When S on N's site next to Zr on Al's site in wurtzite AlN in P63mc (charge +1, spin 1/2, about Cs symmetry, nucleus: Zr with 4 N at 2.04 to 2.42 Å and 1 S at 2.44 Å, part of the defect and with the most spin) is calculated with DD-PBE0 on HSE06 geometries (remark: hardly checked against measurements for such a metal; much of the isotropic part may be the PAW potential's error; the isotropic part is numerically unsure by about 3 MHz; the orbital term is left out, and may be large; the isotropic part lacks core polarization), the isotropic ⁹¹Zr hyperfine coupling a is 96.3 MHz.
We ran DFT-r2SCAN on S_As-Zn_Ga in CuAu-I ordered InGaAs2 (an ordered alloy, in its lowest form at each charge) (remark: not checked against measurements) and found that its lowest principal value of the elastic dipole (positive if it expands the crystal) (charge 0) is -2.4 eV, its middle principal value of the elastic dipole (positive if it expands the crystal) (charge 0) is -2.2 eV and its highest principal value of the elastic dipole (positive if it expands the crystal) (charge 0) is -1.3 eV.
We ran PBEsol ΔSCF on r2SCAN+rVV10 geometries on a C atom (in CF2; bonded to 2 F, and to N and Si of the surface) of reacted CF2 (inserted into a surface Si-N bond) on amorphous Si2N2O surface bearing 1.7 NH2, 3.4 OH and 3.4 NH nm⁻² (coverage 0.85 per nm²) (remark: not checked against measurements; one small patch, and a learned potential made the glass; the surface is metastable, as it has a lower form; other products may be lower) and found that its core-level C 1s binding-energy shift (relative to C bonded to 2 F in gaseous CF2) is -4.26 eV.
We ran TASK on interstitial O near the monoclinic ZrO2(001)/amorphous SiO2 interface (3.6 Å into the monoclinic ZrO2 from interface 1, bonded to 1 O + 3 Zr at charge +2, bonded to 3 Zr at charge -2) (remark: one site in one model; the defect moves or rebonds away from this site; its depth differs with its charge; the same calculation in HSE06 missed its lab check) and found that its transition level above valence band of monoclinic ZrO2 (+2/0) is 0.64 eV.
When the reaction Si-C + HBr → Si-Br + H-C of one molecule with one Si-C bond in organosilicate glass (SiCOH) with CH2 as a quarter of its bridges (modelled as Si32C16O48H32) (at one 1.85 Å bond picked as typical, with the attacked Si bonded to 2 O and 2 C, and the leaving C to 2 H and 2 Si at angles of 110°, 110° and 111° to the bond) is calculated with r2SCAN on r2SCAN+rVV10 geometries (remark: barely checked against measurements; the glass is a bond-switching model; probably about 0.2 eV too low, to judge by coupled cluster on molecules), the transition-state energy (relative to the free gas and the empty glass) is 1.66 eV and the activation barrier (from the molecule's lowest state beside the bond) is 1.91 eV.
When Ag on Ga's site in wurtzite GaN in P63mc (charge +1, spin 3/2, about C3v symmetry, nucleus: Ga with 4 N at 1.94 to 1.95 Å, 5.52 Å from the atom with the most spin, mean of 3 alike) is calculated with r2SCAN on HSE06 geometries, the quadrupole coupling eQVzz/h of ⁶⁹Ga is 1.95 MHz and the net spin on the atom (in its Voronoi cell) is -0.001 electrons.
When the reaction TaH2(NH2)Cp2* → TaH2Cp2* + NH2* on N-terminated ε-TaN(10-11) is calculated with optB88-vdW//rev-vdW-DF2 (remark: this method puts whole depositions too far uphill; an adsorbate's ring lies on the surface, and has nearly left its metal), the reaction energy (each species adsorbed separately) is -1.15 eV.
When one Hf atom on a free-standing trigonal-prismatic (1H) MoTe2 monolayer missing one Te atom from its upper face (at the transition state for passing through) is calculated with r2SCAN+rVV10, the height above the sheet's mid-plane is -0.59 Å, the Bader charge of Hf is 1.50 e, the Hirshfeld moment of Hf is 0.19 μB, the net spin moment is 2 μB, the shortest Hf-Mo distance is 2.71 Å and the shortest Hf-Te distance is 2.71 Å.
We ran DFT-HSE06 on F on O's site next to Hf on Al's site in theta-Al2O3 in C2/m (charge -1, spin 1/2, on the O site with 3 Al at a mean 1.83 Å and the Al site with 6 O at a mean 1.93 Å, about C1 symmetry, nucleus: O with 3 Al at 1.79 to 2.03 Å and 1 Hf at 2.19 Å, 2.19 Å from the atom with the most spin) and found that its isotropic ¹⁷O hyperfine coupling a is -16.4 MHz, its axial ¹⁷O hyperfine coupling b (A∥ = a + 2b) is -6.77 MHz, its quadrupole coupling eQVzz/h of ¹⁷O is 1.98 MHz, its field-gradient asymmetry η is 0.74, its net spin on the atom (in its Voronoi cell) is 0.057 electrons and its net s spin on the atom (in its PAW sphere) is 0.002 electrons.
When C on Si's site next to C on Si's site in β-Si3N4 in P63/m (net spin 1 μB at charge -1 and 0 μB at charge -2, in a metastable form at charge -1) is calculated with DFT-HSE06 (remark: one charge is never the lowest (negative U); such energies were too low in their lab check), the vertical emission energy if radiative (electron capture at charge -1) is 3.45 eV, the vertical photoionization energy (electron release from charge -2) is 5.04 eV, the vertical emission energy if radiative (hole capture at charge -2) is 0.73 eV and the vertical photoionization energy (hole release from charge -1) is 2.31 eV.
We ran r2SCAN ΔSCF on an O atom (neighbours Ga at 1.89 Å (which has 5 O), Ga at 1.97 Å (5 O), Zn at 2.03 Å (4 O), In at 2.29 Å (5 O); 3.65 Å from the defect) at interstitial H (charge -1; as H on metal; nearest metals Ga at 1.8 Å, In at 1.9 Å, Ga at 2.2 Å, Ga at 3.2 Å and Ga at 3.3 Å) in amorphous In-Ga-Zn oxide (In:Ga:Zn = 1:4:1) (remark: not checked against measurements; a learned potential made the glass; usually not the lowest form at this charge; includes a lasting rearrangement of the glass; without the cell's charged background, about 0.2 eV higher per unit of positive charge) and found that its core-level O 1s binding-energy shift (relative to its element's mean in the defect-free film) is -0.68 eV.
When the Ge_Cu substitution at the CSL Σ5 (310)[001] symmetric tilt boundary in θ CuAl2 (most stable site, one solute atom per 0.91 nm²) is calculated with DFT-r2SCAN, the shortest Ge-Cu distance from the solute is 2.33 Å, the shortest Ge-Al distance from the solute is 2.55 Å and the Voronoi volume of the Ge solute is 14.4 Å³.
When layered hexagonal (held flat) BeO with Mg on 41.7% of the cation sites (stress-free, one quasi-random Be28Mg20O48 cell) is calculated with r2SCAN+rVV10, the mean Bader charge of Be is 1.76 e, the mean Bader charge of Mg is 1.74 e and the mean Bader charge of O is -1.75 e.
When an ordered monolayer of the aminosilane C10H17NSi (O-H* + R-SiMe2(NMe2) → O-SiMe2R* + HNMe2, R = phenyl) on Si(111), with one OH on each top Si atom is calculated with optB88-vdW on rev-vdW-DF2 geometries (remark: not checked against measurements; a small difference, which magnifies errors; at one density or more, includes a rearrangement of the surface), the reaction energy per added molecule (on going from 2.61 to 3.13 per nm², negative if favourable) is 0.5 eV.
When the band of the O-H stretch of OH bonded to Ge (one mode per cell) at the reacting site after the step Ge-O-H* + HfCl4 → Ge-O-HfCl3* + HCl (earlier: GeCl4 binds at O-H and loses Cl as HCl, then H2O replaces the grafted group's Cl with OH, releasing HCl (three times)) on α-cristobalite SiO2(101) slab bearing 4.9 single silanols (≡Si-OH) per square nanometer of surface (1.6 nm² cell) is calculated with DFT-PBEsol (remark: the product may have lower forms), the mean length of the stretching bonds is 0.977 Å.
When an O atom (bonded to 3 In; 3.81 Å from the defect) at interstitial H (charge +1; as a hydroxyl; nearest metals Zn at 2.3 Å, In at 2.4 Å, In at 2.4 Å, In at 2.6 Å and In at 3.7 Å) in amorphous In-Zn oxide (In:Zn = 5:1) is calculated with HSE06 on r2SCAN geometries (remark: such values missed their lab check; a learned potential made the glass), the quadrupole coupling C_Q of ¹⁷O is 6.16 MHz.